First-principles data

Formula & System & Theory & Remark & Mean Z*_aa(Li) [e] & Mean Born charge of lithium in the b direction [e] & Mean Born effective charge Z*_cc of Li [e] & Mean Z*_aa(Mg) [e] & Mean Born charge of magnesium in the b direction [e] & Mean Born effective charge Z*_cc of Mg [e] \\
\hline
NaCl-type MgO supercell (16 f.u.) with 2 Zr and 4 Li substituting for Mg & most stable configuration found, fully relaxed, C2/m symmetry, pseudocubic a ≤ b ≤ c & PBEsol on r2SCAN+rVV10 geometries & not checked against measurements & 1.18 & 1.07 & 1.07 & 1.98 & 2.04 & 2.04 \\